Computed values

Task: estimate the r2SCAN result for WCo3Al2(110) (#123) (thickness t = 5.8 Å).
Answer: surface energy per unit area 2.82 J/m2